First-principles data

When hcp Ru (11$\bar{2}$2)[1$\bar{1}$00] symmetric tilt grain boundary containing W (one solute per 0.95 nm² of boundary area) is calculated with r2SCAN meta-GGA (remark: not checked against measurements; the host has moments that may be an artifact), the surface segregation energy from a substitutional site in bulk Ru, solute left at its as-cleaved site (negative if bound) is 0.34 eV.